* TaPt2S3Se3 (Cm, #8), sheet, 2L: SCAN+rVV10 calculated E_gap 0.00 eV
* ZrSn3S4Se4 (C2/m, #12), I dopant on a S site (next to 2 Sn and 1 Zr), substituted fraction x = 1/8: DFT-r2SCAN substitution energy 0.15 eV
* Al6P2As3Sb (Pmm2, #25), neutral vacancy on the As sublattice (site 2 of 3), vs. pure elements, 24 atoms/cell: DFT (LDA) (remark: doubtful: it includes the strain energy of another functional's geometry) defect formation enthalpy ΔH_f 3.82 eV
* Ta4C5 (I4/m, #87): PBEsol+SOC mean density of states in a window of roughly ±0.4 eV centred on E_F 0.365 states/eV per atom